Simulation summary

When Np2SO in P4/mmm is calculated with LDA, the calculated E_gap is 0.0 eV.

We ran MACE-MPA-0 (machine-learned potential) on the (110) surface of Zr2FeIn in P4/mmm (4.4 Å film) and found that its γ_surf is 1.3 J/m^2.

We ran HSE06 on TiRh3 in P63/mmc and found that its near-Fermi-level density of states (DOS, window half-width ≈ 0.2 eV) is 0.570 states/eV per atom.

When the (11-20) surface of InGa3N2As2 in P3m1 (7.2 Å film) is calculated with HSE06, the calculated direct gap E_g,dir is 1.203 eV.